[r2SCAN+U+rVV10] Rb2LiMoCl6 (space group R3): volume = 25.6 Å³/atom
[DFT-r2SCAN] V2Ni3Be (space group P6_3/mmc): largest atomic moment = 1.31 μB, magnetisation = 0.68 T, size of the spin polarisation at Fermi level = 22 %, lead of parallel spins over the best other order = 42 meV per magnetic atom
[r2SCAN+U] K2CrSbF6 (space group R-3m): magnetic moment = 0.05 μB/atom
[DFT-r2SCAN] YCr2Si2C (space group P4/mmm): density = 5.20 g/cm³, energy above competing phases = 21 meV/atom, cohesive energy = 5.13 eV/atom, states at Fermi level = 0.43 per eV per atom